{"compound": "a free-standing (-201) film of 6 cation layers cut from β (C2/m) Ga2O3", "system": "indexed on a 12.2 × 3.0 × 5.8 Å cell, 2×1 cell, with 2 HF taken up on each face per 45 Å² cell", "method": "r2SCAN+rVV10", "remark": "not checked against measurements", "ECN of cation layer 1 from each surface, averaged over the two sides": 5.2, "ECN of cation layer 2 from each surface, averaged over the two sides": 4.8, "ECN of cation layer 3 from each surface, averaged over the two sides": 4.9}
{"compound": "titanium-doped ZrO₂ in the polar Pca2_1 phase, Ti on 6.25% of cation sites", "system": "at zero stress, one Zr₃₀Ti₂O₆₄ SQS realization, spatially uniform switching, roles of polar and spacer layers exchanged", "method": "DFT (PBEsol)", "remark": "the same calculation in r2SCAN+rVV10 missed its lab check; another path to the same state is lower; real films switch at far lower fields", "intrinsic coercive field from max. dE/dP along the path, forward switching [MV/cm]": 13.4, "backward intrinsic coercive field (maximum-slope estimate from the switching path) [MV/cm]": 13.3}
{"compound": "reaction SiC* → C* + Si* on Si-terminated tetragonal MoSi2(112)", "method": "RPBE//rev-vdW-DF2", "remark": "the surface itself rearranges", "ETS − EIS, with the adsorbed reactant as initial state [eV]": 1.11}
{"compound": "an adlayer of HCOO on Mo(111)", "system": "1.2 nm² cell", "method": "RPBE//rev-vdW-DF2", "adsorbate formation energy, averaged over all adsorbates at 0.8/nm², with respect to H₂O(g), CH₄(g) and H₂(g) [eV]": 0.62, "adsorbate formation energy, averaged over all adsorbates at 2.5/nm², with respect to H₂O(g), CH₄(g) and H₂(g) [eV]": 0.58, "adsorbate formation energy, averaged over all adsorbates at 5.0/nm², with respect to H₂O(g), CH₄(g) and H₂(g) [eV]": 0.64, "adsorbate formation energy, averaged over all adsorbates at 5.8/nm², with respect to H₂O(g), CH₄(g) and H₂(g) [eV]": 0.72, "adsorbate formation energy, averaged over all adsorbates at 7.5/nm², with respect to H₂O(g), CH₄(g) and H₂(g) [eV]": 1.14, "adsorbate formation energy, averaged over all adsorbates at 8.3/nm², with respect to H₂O(g), CH₄(g) and H₂(g) [eV]": 1.49}
{"compound": "diffusion of the Si self-interstitial along the Σ9 (221)[1-10] symmetric tilt grain boundary in fluorite CoSi2", "method": "RPBE", "remark": "not checked against measurements", "migration energy along [1-10] [eV]": 0.60}
{"compound": "partially F-substituted Si(100)-(2×1) with one OH and one H per dimer and all OH on the same side of the row, 3.4 OH nm⁻² exchanged for F", "system": "removal of one surface atom as SiF2(g), surface unit cell of 1.18 nm²", "method": "HSE06//r2SCAN+rVV10", "remark": "not checked against measurements; an upper bound", "E_rem, lowest value among the sites found, any ligands sourced from the surface [eV]": 5.12}
{"compound": "freestanding HfO₂ membrane with (100) faces and 7 cation layers, derived from the tetragonal P42/nmc polymorph", "system": "hkl relative to a 3.6 Å × 3.6 Å × 5.2 Å cell, unpassivated", "method": "one-shot HSE06 on r2SCAN+rVV10 orbitals and geometries", "remark": "not checked against measurements", "surface energy σ (mean of both faces) [J/m^2]": 1.4, "relative energy ΔE referenced to monoclinic P21/c bulk [meV per cation]": 628.4, "ΔE_bulk of the parent phase relative to the m-phase (P21/c) [meV per cation]": 155.5}
{"compound": "reaction Ti(NH3)Cp2* → Ti(NH3)(Cp)* + (Cp)* on N/Ti-terminated TiN(100)", "method": "harmonic transition-state theory on optB88-vdW//rev-vdW-DF2", "remark": "the same calculation in rev-vdW-DF2 missed its lab check on barriers; DFT didn't follow the whole path", "200 °C forward rate constant, log10(k/s⁻¹)": 9.3, "300 °C forward rate constant, log10(k/s⁻¹)": 10.0, "400 °C forward rate constant, log10(k/s⁻¹)": 10.5, "log10 of the reverse reaction rate per site in s⁻¹ at unit coverages and 300 °C": 8.5}